Relaxed structures from a DFT study of these cases:
- an O vacancy with added Cl near the interface of orthorhombic Hf0.5Zr0.5O2(100) on amorphous Al2O3
- an O vacancy near the interface of orthorhombic Hf0.5Zr0.5O2(100) on amorphous Al2O3

They can include metastable forms and reference structures, such as a clean host or a free molecule. Learned potentials proposed many of the starting structures, and made any amorphous part.

A periodic cell (Al54ClHf25O180Zr25, charge +2, net moment 1 μB), relaxed in r2SCAN:
285
Lattice="11.3069 0 0 0.0483 11.343 0 0 0 24.4208" pbc="T T T"
O 6.212 1.596 0.088
O 7.122 3.988 0.051
O 3.641 8.181 0.074
O 7.486 8.73 0.119
O 4.511 10.758 0.083
O 1.425 3.42 0.18
O 4.695 4.483 0.204
O 8.656 6.136 0.215
O 10.08 10.122 0.359
O 8.945 2.171 0.454
O 11.157 6.495 0.537
O 1.835 11.002 0.508
Zr 6.434 11.092 0.935
Zr 4.15 6.386 1.034
Zr 1.919 1.656 1.146
Zr 8.859 4.259 1.174
Zr 11.1 8.384 1.227
Hf 5.54 3.043 1.442
Hf 1.081 5.077 1.419
Hf 3.263 9.726 1.445
Hf 9.872 0.635 1.537
Hf 7.545 7.234 1.502
O 3.799 1.819 1.801
O 8.181 10.947 1.961
O 10.655 4.045 2.082
O 1.559 8.597 2.052
O 5.926 6.181 2.219
O 9.448 7.928 2.409
O 0.412 1.139 2.496
O 2.805 5.639 2.515
O 5.093 10.21 2.464
O 7.305 3.41 2.559
O 6.073 1.209 2.686
O 3.871 7.997 2.713
O 1.635 3.394 2.782
O 8.359 5.676 2.808
O 10.599 10.256 2.815
O 0.385 6.385 3.118
O 7.101 8.543 3.117
O 2.648 10.939 3.103
O 9.387 1.768 3.203
O 4.876 3.936 3.211
Zr 4.354 0.641 3.703
Zr 8.818 9.665 3.694
Zr 11.148 2.896 3.778
Zr 2.119 7.422 3.773
Zr 6.581 5.131 3.857
Hf 7.548 1.844 4.061
Hf 3.072 4.082 4.103
Hf 9.881 6.368 4.062
Hf 5.325 8.654 4.075
Hf 0.81 10.898 4.071
O 3.165 2.014 4.617
O 0.937 8.856 4.627
O 7.702 11.113 4.612
O 9.991 4.335 4.665
O 5.437 6.612 4.701
O 0.141 1.27 5.125
O 2.409 5.818 5.127
O 9.207 8.091 5.081
O 4.681 10.388 5.119
O 6.93 3.532 5.192
O 5.788 1.308 5.351
O 1.299 3.545 5.4
O 8.081 5.831 5.389
O 3.547 8.121 5.37
O 10.341 10.37 5.378
O 8.83 2.02 5.819
O 4.335 4.283 5.845
O 11.117 6.559 5.81
O 6.603 8.842 5.814
O 2.077 11.068 5.822
Zr 1.952 1.777 6.384
Zr 8.739 4.084 6.401
Zr 4.214 6.361 6.4
Zr 11 8.624 6.356
Zr 6.495 10.902 6.365
Hf 9.973 0.609 6.679
Hf 5.493 2.872 6.73
Hf 0.955 5.137 6.708
Hf 7.735 7.411 6.702
Hf 3.255 9.686 6.725
O 3.789 1.703 7.286
O 10.573 3.981 7.302
O 6.062 6.245 7.27
O 1.532 8.555 7.274
O 8.317 10.799 7.273
O 0.443 1.098 7.728
O 2.722 5.643 7.718
O 9.504 7.937 7.75
O 7.258 3.401 7.786
O 5.044 10.186 7.809
O 6.154 1.138 8.005
O 1.613 3.368 8.038
O 8.427 5.655 8.002
O 3.893 7.943 8.011
O 10.658 10.174 7.961
O 0.355 6.272 8.448
O 9.398 1.754 8.466
O 4.898 3.964 8.506
O 7.143 8.492 8.486
O 2.673 10.799 8.475
Zr 4.386 0.566 9.012
Zr 11.103 2.851 9.025
Zr 6.603 5.159 9.032
Zr 2.091 7.374 8.978
Zr 8.867 9.689 9.002
Hf 0.794 10.836 9.242
Hf 3.086 3.996 9.344
Hf 9.847 6.389 9.327
Hf 7.595 1.886 9.369
Hf 5.363 8.573 9.414
O 3.2 1.954 9.918
O 5.367 6.542 9.874
O 0.915 8.814 9.905
O 7.714 11.164 9.899
O 10.096 4.361 10.024
O 2.407 5.711 10.248
O 0.161 1.187 10.314
O 6.99 3.58 10.401
O 9.227 8.107 10.402
O 8.066 5.852 10.575
O 4.699 10.334 10.562
O 10.256 10.435 10.557
O 5.759 1.353 10.656
O 1.317 3.446 10.699
O 3.476 8.026 10.664
O 11.078 6.633 11.129
O 6.699 8.885 11.101
O 2.029 10.912 11.073
O 8.846 1.986 11.155
O 4.326 4.209 11.264
Zr 1.887 1.571 11.502
Zr 10.959 8.748 11.585
Zr 6.634 10.916 11.581
Zr 8.658 4.139 11.679
Zr 4.067 6.236 11.67
Hf 0.774 5.088 11.763
Hf 7.814 7.362 11.989
Hf 3.134 9.532 11.965
Hf 10.021 0.615 12.148
Hf 5.402 2.724 12.162
O 5.898 6.684 12.415
O 3.484 1.9 12.737
O 10.556 4.102 12.672
O 1.454 8.483 12.744
O 8.416 10.635 12.723
O 2.282 5.827 12.766
O 0.423 1.594 12.922
O 7.117 3.393 13.001
O 11.043 10.314 13.038
O 8.361 5.655 13.143
O 9.606 8.039 13.101
O 6.145 0.933 13.177
O 3.828 7.556 13.473
Cl 5.206 9.834 13.566
O 2.589 10.606 13.665
O 9.464 1.95 13.844
O 7.31 8.136 13.9
Al 11.03 2.926 13.954
Al 2.113 7.096 14.083
Al 5.597 7.501 14.059
Al 8.598 9.424 14.102
Al 2.952 2.716 14.229
O 1.475 3.661 14.179
Al 1.044 9.86 14.162
O 4.415 3.652 14.312
Al 7.968 2.689 14.355
O 0.316 6.326 14.506
Al 10.161 7.29 14.694
Al 6.408 0.3 14.831
Al 7.734 5.631 14.805
O 5.942 5.861 14.854
Al 3.527 11.206 14.992
O 1.614 8.444 15.241
O 2.571 1.395 15.314
Al 4.414 5.064 15.313
O 10.018 8.991 15.34
O 7.679 10.424 15.305
O 2.746 5.802 15.41
O 7.123 1.724 15.478
O 8.175 4.051 15.474
Al 0.971 4.916 15.455
O 10.851 3.748 15.592
O 0.62 10.92 15.613
O 8.91 6.594 15.707
O 4.968 0.295 15.838
O 5.289 7.771 15.879
O 3.087 10.232 16.419
Al 1.569 0.696 16.612
Al 10.912 9.875 16.601
Al 9.481 3.834 16.686
Al 2.242 8.753 16.873
Al 8.089 10.191 17.019
O 4.386 4.9 17.074
Al 7.342 1.931 17.179
O 1.133 5.201 17.259
O 9.075 2.24 17.378
Al 2.854 5.742 17.537
O 6.862 6.19 17.471
Al 6.079 7.903 17.52
O 7.784 8.532 17.485
O 9.717 10.79 17.461
Al 4.36 11.116 17.496
Al 8.644 6.823 17.593
O 5.251 9.532 17.743
O 7.214 0.248 17.751
O 0.407 1.308 17.777
O 2.997 7.484 17.803
O 0.775 9.268 17.802
O 2.8 0.772 17.917
O 6.403 3.121 17.901
O 9.502 5.103 17.873
Al 5.925 4.754 17.952
O 10.313 7.364 18.069
Al 10.047 1.068 18.352
Al 11.222 5.815 18.462
O 5.023 0.215 19.105
Al 1.612 1.157 19.223
Al 11.307 8.372 19.229
O 5.54 7.654 19.336
O 3.101 5.479 19.371
O 1.02 6.947 19.423
Al 6.927 0.154 19.482
Al 5.059 9.376 19.511
O 1.684 2.923 19.733
O 5.826 4.939 19.705
O 10.252 2.19 19.807
O 8.173 6.692 19.774
Al 2.748 7.293 19.785
O 8.877 0.253 19.885
O 3.318 9.142 19.905
O 10.84 4.848 19.967
O 0.527 11.193 19.978
O 9.852 8.911 20.19
O 4.441 2.849 20.329
O 8.11 3.745 20.291
Al 3.072 3.956 20.251
Al 9.095 5.155 20.273
Al 6.429 6.464 20.261
O 6.518 10.048 20.339
O 6.858 1.653 20.374
O 2.726 0.573 20.541
Al 4.399 1.101 20.489
Al 0.115 3.285 20.459
Al 6.265 3.384 20.509
Al 8.645 2.049 20.628
Al 2.082 10.249 20.748
Al 10.269 10.61 20.669
O 0.9 8.911 20.926
Al 8.955 7.711 21.238
O 3.032 7.185 21.746
O 9.242 6.004 21.814
O 2.542 4.325 21.948
O 5.003 0.303 21.966
O 6.345 6.299 22.009
O 7.748 8.712 22.054
Al 6.334 10.315 22.09
O 0.26 2.791 22.15
O 6.261 3.517 22.299
O 8.784 2.114 22.387
Al 0.295 8.152 22.4
O 2.788 10.116 22.417
O 10.319 10.624 22.403
O 0.472 6.393 22.455
O 5.295 8.902 22.485
Al 2.129 5.924 22.645
Al 3.598 8.569 22.768
Al 1.838 3.008 22.936
O 9.897 8.063 22.924
Al 3.651 0.147 23.128
Al 6.57 7.791 23.087
O 2.768 1.621 23.398
Al 7.35 2.492 23.434
Al 10.223 2.497 23.428
Al 6.054 4.987 23.385
Al 10.108 6.027 23.416
Al 8.844 9.616 23.418
O 7.454 10.905 23.353
O 10.09 4.237 23.841
O 0.836 8.978 23.822
Al 0.268 10.719 23.812
O 11.165 1.131 24.251
O 5.949 6.672 24.307
O 2.42 5.853 24.368

A periodic cell (Al54ClHf25O180Zr25, charge +3), relaxed in r2SCAN:
285
Lattice="11.3069 0 0 0.0483 11.343 0 0 0 24.4208" pbc="T T T"
O 7.113 4.002 0.045
O 6.209 1.608 0.083
O 3.632 8.18 0.101
O 7.537 8.704 0.113
O 4.499 10.772 0.097
O 1.408 3.421 0.164
O 4.684 4.502 0.198
O 8.683 6.142 0.183
O 10.083 10.104 0.363
O 8.944 2.178 0.453
O 11.141 6.476 0.469
O 1.819 10.991 0.505
Zr 6.427 11.11 0.949
Zr 1.914 1.655 1.137
Zr 4.151 6.408 1.061
Zr 8.866 4.241 1.164
Zr 11.091 8.395 1.256
Hf 1.083 5.06 1.426
Hf 9.871 0.633 1.534
Hf 5.53 3.038 1.454
Hf 7.546 7.24 1.52
Hf 3.262 9.739 1.459
O 3.791 1.831 1.797
O 1.556 8.603 2.049
O 8.18 10.95 1.957
O 10.656 4.043 2.058
O 5.913 6.199 2.235
O 9.444 7.919 2.406
O 0.408 1.138 2.488
O 2.801 5.64 2.51
O 5.096 10.214 2.471
O 7.304 3.412 2.55
O 6.065 1.22 2.68
O 3.865 8.001 2.72
O 1.63 3.4 2.773
O 8.359 5.675 2.781
O 10.598 10.246 2.809
O 0.369 6.405 3.069
O 7.101 8.546 3.104
O 2.646 10.95 3.1
O 9.386 1.772 3.191
O 4.876 3.947 3.205
Zr 4.353 0.643 3.717
Zr 8.816 9.671 3.707
Zr 11.148 2.891 3.782
Zr 2.114 7.427 3.781
Zr 6.588 5.125 3.865
Hf 7.552 1.844 4.064
Hf 3.072 4.083 4.108
Hf 9.88 6.367 4.066
Hf 5.325 8.66 4.084
Hf 0.808 10.902 4.076
O 3.166 2.021 4.612
O 9.992 4.337 4.646
O 0.935 8.861 4.619
O 7.701 11.119 4.603
O 5.449 6.616 4.696
O 0.138 1.275 5.12
O 2.406 5.82 5.115
O 9.206 8.092 5.075
O 4.678 10.392 5.119
O 6.93 3.533 5.184
O 5.791 1.31 5.35
O 1.299 3.546 5.393
O 8.088 5.831 5.378
O 3.55 8.124 5.362
O 10.34 10.374 5.374
O 8.834 2.024 5.807
O 4.337 4.288 5.836
O 11.126 6.563 5.786
O 6.611 8.85 5.8
O 2.076 11.073 5.814
Zr 1.952 1.78 6.391
Zr 8.74 4.083 6.406
Zr 4.213 6.365 6.404
Zr 10.997 8.63 6.36
Zr 6.494 10.909 6.377
Hf 9.973 0.614 6.687
Hf 5.489 2.874 6.735
Hf 0.955 5.139 6.709
Hf 7.735 7.416 6.702
Hf 3.254 9.692 6.728
O 3.787 1.709 7.283
O 10.573 3.986 7.296
O 6.065 6.249 7.257
O 1.531 8.56 7.261
O 8.318 10.81 7.266
O 0.444 1.103 7.726
O 2.722 5.648 7.705
O 9.507 7.941 7.743
O 7.258 3.404 7.771
O 5.046 10.191 7.8
O 6.15 1.145 8.01
O 1.614 3.373 8.03
O 8.431 5.658 7.996
O 3.895 7.948 7.995
O 10.655 10.182 7.962
O 0.353 6.279 8.432
O 9.398 1.769 8.46
O 4.902 3.967 8.5
O 7.146 8.501 8.468
O 2.673 10.8 8.471
Zr 4.387 0.567 9.026
Zr 11.111 2.851 9.028
Zr 6.614 5.159 9.034
Zr 2.09 7.381 8.968
Zr 8.865 9.698 9.009
Hf 0.796 10.834 9.25
Hf 3.092 3.981 9.346
Hf 9.849 6.401 9.327
Hf 7.597 1.893 9.372
Hf 5.367 8.581 9.408
O 3.192 1.944 9.918
O 5.372 6.544 9.858
O 0.906 8.815 9.892
O 7.716 11.176 9.891
O 10.133 4.377 10.042
O 2.408 5.708 10.23
O 0.156 1.188 10.312
O 7.028 3.594 10.381
O 9.224 8.118 10.397
O 4.704 10.335 10.54
O 8.082 5.855 10.575
O 3.472 8.025 10.63
O 10.257 10.445 10.564
O 5.758 1.37 10.677
O 1.322 3.437 10.684
O 11.076 6.656 11.111
O 6.713 8.896 11.08
O 2.021 10.901 11.086
O 8.857 1.991 11.163
O 4.331 4.201 11.25
Zr 1.87 1.562 11.511
Zr 4.053 6.234 11.645
Zr 10.958 8.759 11.589
Zr 6.637 10.934 11.579
Zr 8.666 4.138 11.69
Hf 0.75 5.088 11.715
Hf 7.815 7.369 11.981
Hf 3.138 9.504 11.968
Hf 10.021 0.626 12.168
Hf 5.367 2.728 12.213
O 5.899 6.689 12.382
O 3.456 1.887 12.74
O 10.582 4.115 12.698
O 1.44 8.474 12.733
O 8.421 10.638 12.713
O 2.255 5.769 12.767
O 0.411 1.624 12.938
O 7.113 3.398 12.996
O 8.389 5.662 13.144
O 9.621 8.037 13.112
O 11.044 10.321 13.057
O 6.154 0.94 13.202
O 3.798 7.558 13.375
Cl 5.222 9.843 13.488
O 2.617 10.563 13.683
O 9.448 1.975 13.878
O 7.327 8.124 13.893
Al 11.007 2.952 14.017
Al 5.579 7.497 14.039
Al 2.113 7.072 14.071
Al 8.617 9.419 14.088
Al 1.059 9.844 14.16
Al 2.945 2.665 14.263
O 1.457 3.589 14.346
O 4.418 3.608 14.268
Al 7.935 2.699 14.377
O 0.325 6.335 14.546
Al 10.147 7.267 14.719
Al 6.423 0.295 14.847
Al 7.723 5.644 14.786
O 5.943 5.832 14.784
Al 3.576 11.115 15.019
O 1.651 8.433 15.229
O 2.658 1.323 15.338
Al 4.444 5.03 15.264
O 7.726 10.449 15.287
O 2.781 5.792 15.396
O 10.022 8.971 15.365
O 7.079 1.742 15.511
O 8.097 4.066 15.491
Al 0.954 4.923 15.497
O 0.653 10.91 15.612
O 10.76 3.863 15.656
O 5.179 8.023 15.673
O 8.909 6.556 15.77
O 5.016 0.167 15.884
O 3.072 10.224 16.488
Al 1.638 0.647 16.629
Al 10.938 9.88 16.586
Al 9.368 3.915 16.744
Al 2.27 8.705 16.867
O 4.423 4.822 17.019
Al 8.148 10.24 16.997
Al 6.076 8.038 17.14
Al 7.333 1.94 17.211
O 1.197 5.216 17.284
O 9.072 2.26 17.374
O 7.808 8.573 17.406
Al 2.941 5.716 17.485
O 6.681 6.358 17.489
O 9.763 10.82 17.453
Al 4.374 11.06 17.552
Al 8.566 6.846 17.678
O 7.233 0.245 17.764
O 0.454 1.307 17.761
O 3.095 7.454 17.764
O 0.753 9.179 17.773
O 5.273 9.453 17.87
O 2.844 0.77 17.959
O 6.443 3.154 17.972
Al 5.931 4.796 17.952
O 9.029 5.054 18.044
O 10.345 7.169 18.249
Al 10.085 1.099 18.31
Al 0.23 5.877 18.616
O 5.051 0.208 19.129
Al 1.637 1.161 19.228
O 3.146 5.42 19.318
Al 0.059 8.371 19.274
Al 6.938 0.116 19.497
O 1.238 7.043 19.491
Al 5.02 9.328 19.606
O 1.688 2.919 19.733
O 5.845 4.938 19.712
O 8.007 6.806 19.743
O 10.243 2.177 19.793
O 10.872 4.809 19.843
Al 3.09 7.303 19.759
O 5.046 7.556 19.802
O 8.869 0.227 19.913
O 3.241 9.256 19.858
Al 9.058 5.164 19.968
O 0.53 11.21 19.971
O 9.84 8.92 20.128
Al 3.089 3.933 20.233
O 4.458 2.835 20.329
O 8.126 3.733 20.339
Al 6.309 6.48 20.327
O 6.865 1.63 20.379
Al 0.111 3.268 20.441
O 6.506 10.008 20.369
Al 4.404 1.092 20.498
Al 6.276 3.365 20.473
O 2.719 0.606 20.593
Al 8.646 2.012 20.631
Al 10.278 10.597 20.66
Al 2.06 10.277 20.763
O 0.827 8.973 20.963
Al 8.915 7.72 21.137
O 9.314 6.002 21.605
O 3.059 7.201 21.788
O 2.555 4.321 21.936
O 5.005 0.297 21.981
O 0.255 2.792 22.136
O 6.403 6.274 22.072
O 7.762 8.711 22.054
Al 6.33 10.319 22.118
O 6.262 3.512 22.284
O 8.776 2.077 22.391
O 0.476 6.369 22.427
Al 0.285 8.134 22.398
O 2.78 10.108 22.435
O 10.3 10.597 22.406
Al 2.15 5.924 22.619
O 5.313 8.909 22.555
Al 3.61 8.572 22.797
Al 1.835 3.005 22.921
O 9.885 8.011 22.889
Al 3.641 0.149 23.129
Al 6.6 7.792 23.115
Al 10.082 6.006 23.302
O 2.76 1.624 23.412
Al 7.344 2.494 23.423
Al 10.217 2.488 23.409
Al 6.051 4.985 23.382
Al 8.855 9.602 23.407
O 7.453 10.892 23.382
O 10.042 4.233 23.782
O 0.811 8.951 23.83
Al 0.261 10.708 23.809
O 11.152 1.122 24.237
O 5.962 6.68 24.344
O 2.403 5.853 24.364

A periodic cell (Al54ClHf25O180Zr25, charge +3), relaxed in r2SCAN:
285
Lattice="11.3069 0 0 0.0483 11.343 0 0 0 24.4208" pbc="T T T"
O 7.125 4.018 0.029
O 6.213 1.616 0.079
O 3.644 8.171 0.074
O 7.526 8.704 0.103
O 4.512 10.761 0.088
O 1.43 3.418 0.181
O 4.69 4.502 0.192
O 8.713 6.137 0.228
O 10.084 10.12 0.359
O 8.949 2.172 0.462
O 11.164 6.495 0.501
O 1.833 10.991 0.501
Zr 6.434 11.113 0.941
Zr 1.919 1.648 1.145
Zr 4.164 6.402 1.053
Zr 8.865 4.229 1.186
Zr 11.094 8.423 1.256
Hf 5.531 3.041 1.45
Hf 1.089 5.057 1.44
Hf 9.874 0.636 1.539
Hf 7.551 7.242 1.514
Hf 3.272 9.729 1.451
O 3.799 1.83 1.796
O 1.564 8.599 2.048
O 8.184 10.945 1.957
O 10.66 4.051 2.082
O 5.922 6.194 2.221
O 9.452 7.919 2.406
O 0.412 1.136 2.497
O 7.301 3.409 2.549
O 2.812 5.639 2.512
O 5.102 10.212 2.466
O 6.07 1.218 2.679
O 3.874 7.999 2.712
O 1.634 3.397 2.785
O 8.357 5.674 2.8
O 10.608 10.238 2.807
O 0.382 6.39 3.097
O 7.107 8.54 3.11
O 2.652 10.946 3.093
O 9.388 1.773 3.199
O 4.878 3.946 3.206
Zr 4.357 0.639 3.714
Zr 8.821 9.665 3.708
Zr 11.152 2.89 3.793
Zr 2.121 7.421 3.781
Zr 6.585 5.129 3.867
Hf 7.552 1.841 4.067
Hf 3.077 4.079 4.114
Hf 9.883 6.361 4.07
Hf 5.331 8.655 4.084
Hf 0.816 10.898 4.079
O 3.169 2.015 4.615
O 0.941 8.855 4.622
O 7.703 11.114 4.605
O 9.993 4.332 4.66
O 5.447 6.613 4.7
O 0.142 1.269 5.125
O 2.41 5.817 5.123
O 9.21 8.087 5.077
O 4.683 10.387 5.118
O 6.931 3.532 5.188
O 5.792 1.307 5.351
O 1.303 3.541 5.404
O 8.087 5.828 5.39
O 3.554 8.12 5.367
O 10.343 10.369 5.372
O 8.832 2.019 5.814
O 4.341 4.284 5.842
O 11.124 6.557 5.8
O 6.611 8.844 5.808
O 2.081 11.068 5.816
Zr 1.953 1.775 6.396
Zr 8.74 4.08 6.411
Zr 4.214 6.361 6.409
Zr 11 8.623 6.362
Zr 6.495 10.903 6.376
Hf 9.973 0.608 6.687
Hf 5.492 2.87 6.739
Hf 0.955 5.134 6.716
Hf 7.735 7.41 6.71
Hf 3.254 9.684 6.732
O 3.79 1.705 7.286
O 10.574 3.98 7.3
O 6.062 6.246 7.271
O 1.534 8.552 7.268
O 8.319 10.799 7.269
O 0.444 1.097 7.728
O 2.723 5.642 7.717
O 9.506 7.936 7.747
O 7.258 3.399 7.785
O 5.045 10.185 7.806
O 6.153 1.137 8.007
O 1.612 3.369 8.043
O 8.426 5.655 8.006
O 3.894 7.942 8.011
O 10.659 10.174 7.959
O 0.353 6.272 8.444
O 9.398 1.753 8.463
O 4.898 3.966 8.505
O 7.143 8.494 8.484
O 2.673 10.799 8.471
Zr 4.386 0.564 9.021
Zr 11.105 2.848 9.034
Zr 6.606 5.155 9.041
Zr 2.089 7.372 8.983
Zr 8.869 9.687 9.007
Hf 0.795 10.833 9.247
Hf 9.848 6.386 9.336
Hf 7.596 1.883 9.375
Hf 3.088 3.99 9.355
Hf 5.364 8.573 9.42
O 3.197 1.948 9.921
O 5.375 6.543 9.883
O 0.909 8.809 9.899
O 7.711 11.159 9.899
O 10.096 4.358 10.024
O 2.405 5.709 10.25
O 0.162 1.185 10.315
O 6.992 3.579 10.401
O 9.225 8.105 10.403
O 8.067 5.851 10.584
O 4.7 10.332 10.561
O 10.255 10.435 10.557
O 5.759 1.353 10.66
O 1.319 3.442 10.707
O 3.475 8.024 10.661
O 11.08 6.63 11.131
O 6.695 8.88 11.107
O 2.03 10.903 11.073
O 8.846 1.983 11.155
O 4.327 4.209 11.261
Zr 1.884 1.562 11.511
Zr 10.957 8.747 11.587
Zr 6.633 10.918 11.585
Zr 8.658 4.137 11.687
Zr 4.065 6.238 11.675
Hf 0.775 5.085 11.772
Hf 7.809 7.36 12.001
Hf 3.137 9.522 11.974
Hf 10.016 0.615 12.156
Hf 5.398 2.726 12.171
O 5.895 6.682 12.433
O 3.482 1.902 12.741
O 10.554 4.101 12.675
O 1.45 8.483 12.742
O 8.413 10.635 12.723
O 2.287 5.825 12.773
O 0.418 1.595 12.927
O 7.115 3.396 13.006
O 11.038 10.313 13.038
O 9.602 8.04 13.104
O 6.148 0.938 13.18
O 8.367 5.655 13.152
O 3.821 7.575 13.46
Cl 5.208 9.845 13.571
O 2.586 10.61 13.663
O 9.457 1.954 13.85
O 7.31 8.134 13.915
Al 11.024 2.928 13.963
Al 2.111 7.103 14.082
Al 5.585 7.519 14.1
Al 8.596 9.426 14.105
Al 2.947 2.721 14.232
O 1.467 3.664 14.186
Al 1.041 9.868 14.162
O 4.41 3.66 14.304
Al 7.963 2.696 14.365
O 0.319 6.332 14.503
Al 10.162 7.293 14.697
Al 6.408 0.306 14.834
Al 7.742 5.636 14.814
O 5.943 5.845 14.822
Al 3.528 11.215 14.985
O 1.617 8.453 15.239
O 2.572 1.399 15.315
Al 4.409 5.071 15.309
O 10.013 8.992 15.345
O 7.682 10.434 15.305
O 2.744 5.809 15.416
O 7.111 1.734 15.489
O 8.164 4.054 15.491
Al 0.965 4.922 15.455
O 10.838 3.764 15.599
O 0.613 10.928 15.608
O 8.926 6.585 15.721
O 4.966 0.3 15.838
O 5.255 7.774 15.88
O 3.058 10.268 16.43
Al 1.586 0.68 16.616
Al 10.911 9.883 16.597
Al 9.473 3.843 16.7
Al 2.247 8.76 16.867
Al 8.088 10.191 17.016
O 4.388 4.893 17.067
Al 7.339 1.933 17.189
O 1.131 5.205 17.26
O 9.073 2.243 17.382
Al 2.857 5.744 17.522
O 6.865 6.18 17.454
Al 6.059 7.898 17.469
O 7.771 8.533 17.479
O 9.715 10.79 17.466
Al 4.355 11.14 17.492
Al 8.634 6.832 17.599
O 5.24 9.55 17.73
O 7.214 0.246 17.757
O 0.415 1.292 17.78
O 2.986 7.487 17.809
O 0.775 9.269 17.798
O 2.816 0.804 17.927
O 6.403 3.111 17.943
Al 5.925 4.751 17.944
O 9.478 5.095 17.919
O 10.314 7.353 18.074
Al 10.052 1.069 18.341
Al 11.233 5.814 18.467
O 5.028 0.2 19.11
Al 1.618 1.158 19.226
Al 11.309 8.375 19.219
O 5.528 7.654 19.31
O 3.1 5.477 19.363
O 1.023 6.949 19.432
Al 6.942 0.146 19.488
Al 5.055 9.373 19.501
O 1.685 2.919 19.739
O 5.821 4.945 19.697
O 10.25 2.184 19.806
O 8.163 6.702 19.754
Al 2.759 7.291 19.772
O 8.872 0.247 19.895
O 3.321 9.139 19.912
O 10.854 4.843 19.967
O 0.532 11.193 19.988
Al 3.073 3.953 20.242
Al 9.094 5.148 20.207
Al 6.42 6.473 20.242
O 9.855 8.913 20.178
O 4.442 2.843 20.317
O 8.107 3.737 20.28
O 6.506 10.045 20.349
O 6.852 1.641 20.387
O 2.732 0.568 20.548
Al 4.403 1.097 20.492
Al 0.115 3.278 20.459
Al 6.263 3.379 20.473
Al 8.642 2.043 20.627
Al 2.082 10.248 20.748
Al 10.271 10.609 20.665
O 0.899 8.911 20.926
Al 8.954 7.706 21.206
O 3.039 7.179 21.748
O 9.246 5.994 21.776
O 2.549 4.317 21.948
O 4.997 0.305 21.976
O 6.34 6.313 21.997
O 7.758 8.71 22.038
Al 6.323 10.326 22.099
O 0.258 2.784 22.151
O 6.252 3.53 22.275
O 8.774 2.113 22.389
Al 0.295 8.147 22.387
O 2.781 10.105 22.425
O 10.313 10.618 22.403
O 0.477 6.385 22.451
O 5.302 8.904 22.502
Al 2.138 5.915 22.633
Al 3.606 8.562 22.764
Al 1.835 3 22.934
O 9.897 8.051 22.905
Al 3.642 0.141 23.131
Al 6.586 7.795 23.081
O 2.761 1.615 23.404
Al 7.33 2.514 23.407
Al 10.218 2.49 23.422
Al 6.051 5 23.355
Al 10.115 6.006 23.374
Al 8.849 9.612 23.408
O 7.448 10.894 23.365
O 10.084 4.228 23.832
O 0.819 8.966 23.822
Al 0.266 10.721 23.803
O 11.163 1.129 24.25
O 5.981 6.667 24.309
O 2.411 5.849 24.371
